* Fe4As3PSe4 [P1], P1 order with 40% unlike pairs: HSE06 calculated energy gap 1.3 eV